Calculated properties

junction between Si₀.₆₂₅Ge₀.₃₇₅ and Si, strained to Si₀.₆₂₅Ge₀.₃₇₅ (001); HSE06 with spin–orbit coupling; conduction band offset E_c(Si) − E_c(Si₀.₆₂₅Ge₀.₃₇₅) -0.317 eV; valence band offset E_v(Si₀.₆₂₅Ge₀.₃₇₅) − E_v(Si) 0.201 eV; calculated energy gap of Si₀.₆₂₅Ge₀.₃₇₅ 0.990 eV; calculated energy gap of Si 0.875 eV
Fm-3m TiN(100) with a P-62m Pt₂Ge(10-11) overlayer; r²SCAN+rVV10; work of separation per unit area 1.85 J/m2; minimum atom–atom distance between film and substrate 2.05 Å; contact potential difference (CPD) 2.27 eV
Ama2 Sr₂SnS₄(010) with an I-42d CuGaS₂(110) overlayer, coincidence cell 2; r²SCAN+rVV10; work of separation per unit area 0.694 J/m2; minimum atom–atom distance between film and substrate 2.34 Å; interfacial dipole shift 1.64 eV
rhombohedral Sc₈CN₃ [R-3m, rhombohedral]; r²SCAN+rVV10; work of adhesion W_ad on MgO(001) (r2SCAN+rVV10) 0.53 J/m2; excess energy per unit area of the interface with MgO(001) (r²SCAN with rVV10 nonlocal correlation) 2.32 J/m2; W_ad/W_coh with MgO(001) (r²SCAN+rVV10) 0.17
Pbca HfO₂(010) with a Fm-3m K₂Se(110) overlayer; r²SCAN+rVV10; work of separation per unit area 0.856 J/m2; minimum atom–atom distance between film and substrate 2.45 Å; interfacial dipole shift -2.32 eV
Fm-3m Ag(111)/Pnma BaCO₃(100) stack; r²SCAN+rVV10 with HSE06 band edges (remark: this method failed a lab check: a barrier's change between two metals on one substrate); Φ_Bn 3.00 eV; Φ_Bp 3.26 eV
MnNi3Ge2 [P21/m]; DFT (r2SCAN); largest site-resolved magnetic moment 3.62 μB; magnetisation μ_0M 0.00 T; absolute value of the spin polarization at E_F 0.00 %; FM stabilisation energy against the most favourable competing order -9 meV per magnetic atom
LaScO3/SrSnO3 on LaScO3(001); a dielectric-dependent hybrid with spin–orbit coupling; valence band offset E_v(LaScO₃) − E_v(SrSnO₃) 0.590 eV; calculated energy gap of LaScO₃ 6.17 eV; calculated energy gap of SrSnO₃ 4.25 eV
P6/mmm TaB₂(10-11)/Fm-3m PbS(100) stack; r²SCAN+rVV10 with HSE06 band edges (remark: this method failed a lab check: a barrier's change between two metals on one substrate); Φ_Bp 0.769 eV
Fm-3m MgO(100) on P4/nmm BiOF(001); r²SCAN+rVV10; work of separation per unit area 0.611 J/m2; minimum atom–atom distance between film and substrate 2.11 Å; interfacial dipole shift -0.0277 eV
Pmmn CuTe(001) on Fm-3m Au(111); r²SCAN+rVV10; work of separation per unit area 0.712 J/m2; minimum atom–atom distance between film and substrate 2.83 Å; contact potential difference (CPD) -0.478 eV
Fm-3m ZrN(100) with a Fd-3m LaMg₂(100) overlayer; r²SCAN+rVV10; work of separation per unit area 1.81 J/m2; minimum atom–atom distance between film and substrate 2.24 Å; contact potential difference (CPD) 0.839 eV
I4/mcm Mo2B(101) on Pm-3m LuMg(100); r²SCAN+rVV10; work of separation per unit area 4.01 J/m2; minimum atom–atom distance between film and substrate 2.40 Å; contact potential difference (CPD) 0.842 eV
P4₁2₁2 TeO₂(101) with a P4₂/mnm RuO₂(100) overlayer; r²SCAN+rVV10 (remark: this method failed a lab check: work of separation); work of separation per unit area 0.822 J/m2
F-43m CdTe(100) with an I-42m V₃S(110) overlayer, coincidence cell 2; r²SCAN+rVV10; minimum atom–atom distance between film and substrate 2.67 Å; interfacial dipole shift -0.0257 eV
CuTl on amorphous HfO2; DFT (r2SCAN) (remark: a learned potential made the glass; this method failed a lab check: effective work function on HfO₂); effective metal work function 3.95 eV
Zn on GaAs(110); r²SCAN with HSE06 band edges (remark: this method failed a lab check: a barrier's change between two contacts on one III–V crystal; this method failed a lab check: a barrier's change between two nitrides or other such compounds on Si or Ge); Φ_Bn 0.623 eV; Φ_Bp 0.602 eV; vs experimental value: Zn on GaAs: Schottky barrier for electrons = 0.93 eV (n-type, excimer-laser-deposited Zn at 35 mJ/cm2, ideality factor 1.1, I-V and internal photoemission), Schottky barrier for holes = 0.63 eV (p-type, before Zn penetrates native oxide layer)
cubic TiW₃N₄ [Pm-3m, cubic], (111) surface plane; DFT (r2SCAN) (remark: perhaps lowered by a distortion); γ_surf 0.37 J/m2
Pbam PbZrO₃(001) with a Fd-3m LiZn(100) overlayer; r²SCAN+rVV10; minimum atom–atom distance between film and substrate 1.84 Å; interfacial dipole shift 0.796 eV
R-3m B6P(10-11) on Pm-3m BaSnO3(110); r²SCAN+rVV10; work of separation per unit area 2.99 J/m2; minimum atom–atom distance between film and substrate 1.43 Å; interfacial dipole shift 1.68 eV
Mo on Si(110); r²SCAN with HSE06 band edges (remark: this method failed a lab check: a barrier's change between two contacts on one III–V crystal; this method failed a lab check: a barrier's change between two nitrides or other such compounds on Si or Ge); Φ_Bn 0.434 eV; Φ_Bp 0.685 eV; vs experimental value: Mo on Si: Schottky barrier for electrons = 0.68 eV (n-type Si), Schottky barrier for holes = 0.42 eV (p-type)
P6₃/mmc Ta₂GaC(0001) with a R-3m Bi(0001) overlayer; r²SCAN+rVV10; work of separation per unit area 2.30 J/m2; minimum atom–atom distance between film and substrate 2.82 Å; contact potential difference (CPD) -0.776 eV
junction between Na₀.₅Ag₀.₅NbO₃ and BaTiO₃, strained to K₀.₅Ag₀.₅NbO₃ (001); a dielectric-dependent hybrid with spin–orbit coupling; valence band offset E_v(Na₀.₅Ag₀.₅NbO₃) − E_v(BaTiO₃) 0.296 eV; calculated energy gap of Na₀.₅Ag₀.₅NbO₃ 2.60 eV; calculated energy gap of BaTiO₃ 3.20 eV
Pnma Sb₂Se₃(101) with a P6₃/mmc Co(10-10) overlayer; r²SCAN+rVV10; minimum atom–atom distance between film and substrate 2.38 Å; interfacial dipole shift -0.498 eV
Pt(111)–scheelite-type CaWO₄(112) interface; r²SCAN+rVV10; film–substrate separation 1.90 Å
2D heterostructure CaFI/HfS₂; HSE06 with r²SCAN's spin-orbit shift; calculated energy gap of HfS₂ 2.01 eV; calculated energy gap of CaFI 5.25 eV
R-3m NaTmS₂(10-11) with a Fm-3m TiN(100) overlayer; r²SCAN+rVV10 (remark: this method failed a lab check: work of separation); work of separation per unit area 0.491 J/m2
Pm-3m LaCd(110)/F-43m ScPdSb(110) stack; r²SCAN+rVV10 with HSE06 band edges (remark: this method failed a lab check: a barrier's change between two metals on one substrate); Φ_Bn 0.428 eV; Φ_Bp -0.0284 eV
Fm-3m Au(111) on R-3 MnTiO3(0001); r²SCAN+rVV10; minimum atom–atom distance between film and substrate 2.77 Å; interfacial dipole shift 1.00 eV
Pnma MoO3(100) on Fm-3m SrTe(100); r²SCAN+rVV10; work of separation per unit area 0.590 J/m2; minimum atom–atom distance between film and substrate 2.48 Å; interfacial dipole shift 2.49 eV
I-42d MgGeP₂(001)/Fm-3m CaTe(100) heterojunction; r²SCAN+rVV10 with HSE06 band edges; valence band offset E_v(MgGeP₂) − E_v(CaTe) 0.136 eV; conduction band offset E_c(MgGeP₂) − E_c(CaTe) 0.197 eV
Pnma CaTiO₃(001)/F-43m GaAs(110) heterojunction; r²SCAN+rVV10 with HSE06 band edges; valence band offset E_v(CaTiO₃) − E_v(GaAs) -3.66 eV; conduction band offset E_c(CaTiO₃) − E_c(GaAs) -1.04 eV